{"compound": "a-InGaZnO4 obtained at a quenching rate of 270 K ps⁻¹", "system": "nearest metal to an H on metal at an O vacancy holding two H (charge +2)", "method": "HSE06 ΔSCF on r2SCAN geometries", "remark": "not checked against measurements; a learned potential made the glass; some sites include a lasting rearrangement of the glass", "site-to-site variation (1σ) in the Ga 2p core-level shift across the 5 sites where the atom in question is Ga [eV]": 0.18}